## AlIn3Ga2P2Sb4 [C2]
PBE0 results
remark: doubtful: it includes the strain energy of another functional's geometry
excess enthalpy over a mechanical mixture of I-4m2 In2GaPSb2 and I-4m2 Al2GaPSb2: 0.033 meV atom⁻¹